Calculated properties

α-cristobalite SiO$_2$(101) surface with 4.9 single silanol groups per nm², band of the skeletal bend at C bonded to three C and N (mixed with the skeletal bend at Mo bonded to three N and O; rock of CH3 bonded to C; the 3rd highest in wavenumber of 3 such; 4 modes per cell) at the reacting site after the step O-H* + Mo(NtBu)2(NMe2)2 → O-Mo(NtBu)2(NMe2)* + HNMe2, 1.6 nm² surface cell
functional: DFT-PBEsol
remark: not checked against measurements; the product may have lower forms; less sure, as it couples to atoms that were held; rough, from few k-points
total in-plane IR intensity per cell (both components added): 98 km/mol